DFT results

Crystal, Space group, observed, Theory, Remark, LO(Γ) frequency [1/cm]
tetragonal copper(II) metaarsenite, P42/mbc, -, r2SCAN+U, the highest of several in any direction; with HSE06's ε∞, 782
HT-lithium cobaltate, -, -, DFT-r2SCAN, the highest of several in any direction, 686
monoclinic zirconium trisulphide, P21/m, -, r2SCAN0, the highest of several in any direction, 571
rock salt europium monosulfide, -, zone-centre LO phonon = 33 meV (approximate value), optB86b-vdW, "the same as its TO mode, since it is a metal in this method", 214
cubic perovskite rubidium cobalt trifluoride, -, -, PBE+D3, the highest of several, 431
MgFe2O4, Imma, -, r2SCAN+rVV10, the highest of several in any direction; with HSE06's ε∞, 750
cubic niobium(IV) carbide, -, -, LAK, "the same as its TO mode, since it is a metal in this method", 502
K3YF6, P21/c, -, HSEsol, the highest of several in any direction, 478
orthorhombic caesium sulphate, Pnma, -, r2SCAN+rVV10, the highest of several in any direction, 1153
xenotime erbium orthophosphate, -, -, BLYP, the highest of several in any direction, 1120
perovskite NGO, -, -, DFT-r2SCAN, the highest of several in any direction, 649
calcite-type ferric borate, -, -, PBE+D3, D3 may have made this false; the highest of several in any direction, 1256
monoclinic disodium trititanate, P21/m, -, PBE+D3, the highest of several in any direction, 935
corundum-type Mg4Ta2O9, P-3c1, -, HSE06+D3, the highest of several in any direction, 836
YbTe, Fm-3m, zone-centre LO phonon = 145 cm⁻¹ (IR), DFT (LDA), "the same as its TO mode, since it is a metal in this method", 133
portlandite hydrated lime, -, -, B3LYP, the highest of several in any direction, 3840